Simulation summary

Calculations on Rh on Al's site in α-Al2O3 in R-3c (neutral) with HSE06 hybrid DFT yield a distance from Rh to O (the 6 nearest O) of 2.00 Å and a stretching force constant between Rh and O (the 6 nearest O) of 12.5 eV/Å².